{"formula": "Ca4Ir0.25Pt0.75O6", "sg": "R-3c, no. 167", "case": "random substitutional alloy", "xc": "r²SCAN", "cell volume per atom [Å3/atom]": 12.8}
{"formula": "2H-tungsten diselenide", "sg": "P6_3/mmc, no. 194", "case": "Ir dopant on a W site (IrW), at the defect's most favorable μ limit", "xc": "r2SCAN+rVV10 with HSE06 band edges", "remark": "further charges may be stable", "energy of defect formation with the Fermi level at the gap centre [eV]": 2.65}
{"formula": "Ba2Sc2O5", "sg": "C2/c", "case": "(110) surface, ending in half a plane of O over O and Ba, from the bulk band edges", "xc": "HSE", "ionization energy [eV]": 5.65}
{"formula": "CaFePN", "sg": "P4/nmm", "case": "(101) surface, ending in Ca over Fe", "xc": "r²SCAN", "half the trace of the surface stress tensor (tensile positive) [N/m]": -1.1}
{"formula": "Ga4SiO8", "sg": "C2/m", "case": "Cl on O's site, site 4i at 0.35 0 0.54", "xc": "r2SCAN with HSE06 band edges", "zero-phonon line (ZPL) for hole capture at q = 0 [eV]": 3.65, "relaxation energy E_rel (hole capture, initial charge 0) [eV]": 1.25, "mean phonon energy ħω for hole capture at q = 0 [meV]": 58, "lower bound on the Huang–Rhys factor S for hole capture in charge state 0": 21.6, "classical nonradiative hole-trapping barrier (defect charge 0 before capture) [eV]": 1.14, "E_em (radiative h⁺ capture, initial charge 0) [eV]": 2.39}
{"formula": "tetragonal O6Sc2Sr3", "sg": "I4/mmm, no. 139", "case": "neutral vacant Sc site (VSc), Sc-rich regime", "xc": "r²SCAN", "energy of formation with atoms fixed at their unrelaxed positions [eV]": 14.91}
{"formula": "orthorhombic GaO5ScSr2", "case": "vacant O site (VO), 8c position, (x, y, z) = (0.01, 0.75, 0.25)", "xc": "r2SCAN with HSE06 band edges", "remark": "further charges may be stable", "zero-phonon line (ZPL) for hole capture at q = +1 [eV]": 3.04, "relaxation energy E_rel (hole capture, initial charge +1) [eV]": 1.03, "mean phonon energy ħω for hole capture at q = +1 [meV]": 55, "lower bound on the Huang–Rhys factor S for hole capture in charge state +1": 18.7, "classical nonradiative hole-trapping barrier (defect charge +1 before capture) [eV]": 0.97, "E_em (radiative h⁺ capture, initial charge +1) [eV]": 2.01}
{"formula": "MgCdZn2Te4", "sg": "I-42m", "case": "(110) surface, ending in MgCdTe2 over Zn2Te2, from the bulk band edges", "xc": "r2SCAN+rVV10", "electron affinity (EA) [eV]": 3.68}
{"formula": "orthorhombic Al2Fe3Si4 (001) surface", "sg": "Cmcm, no. 63", "case": "terminated by half a plane of Si, with Si beneath and, on the other side, terminated by half a plane of Si, with Al beneath", "xc": "r²SCAN", "γ_avg [J/m^2]": 2.31, "average tensile surface stress (τ_11 + τ_22)/2 [N/m]": 2.8}
{"formula": "orthorhombic CaCuS3Y (001) surface", "sg": "Cmcm, no. 63", "case": "terminated by half a plane of CaCuS, with S beneath, from the bulk band edges", "xc": "r²SCAN", "electron affinity (EA) [eV]": 3.48}
{"formula": "c-indium oxide", "case": "Hf–Hf defect pair (HfIn–HfIn)", "xc": "HSE", "magnetic moment (q = +2) [μ_B]": 0}
{"formula": "Ti5FeSb2", "sg": "I4/mcm", "case": "(100) surface, ending in Ti over Sb", "xc": "r²SCAN", "local moment on the iron atoms nearest the surface [μ_B]": 1.14}